DFT results

r2SCAN on r2SCAN+rVV10 geometries run on bare W(110), surface W atom (bonded to 10 W, and to F of the adsorbate; 0.3 Å above the adsorbate-free surface's top heavy atom) beside reacted hexafluorobutadiene (split into 3 × F (on W) and C4F3 (on W)), coverage 0.88 per nm² (remark: other products may be lower) finished: ground-state partial charge on W from Bader analysis = 0.56 e, W Bader charge (core-hole state, incl. hole charge) = 0.03 e